DFT results

InGaZnO4 in a low-density amorphous state at 4.75 g/cm³, Zn atom (bonded to 3 O; to 4 O without the defect; 2.26 Å from the defect) at an O vacancy (charge 0; the missing O was bonded to 1 In and 3 Zn; nearest metals Zn at 1.6 Å, In at 1.6 Å, Zn at 2.3 Å, Zn at 3.0 Å and Zn at 3.1 Å) / DFT (r2SCAN) (remark: such values missed their lab check; a learned potential made the glass; includes a lasting rearrangement of the glass; the sign means little, as η is near 1) / C_Q (e²qQ/h) of ⁶⁷Zn 41.0 MHz / EFG asymmetry parameter η 0.90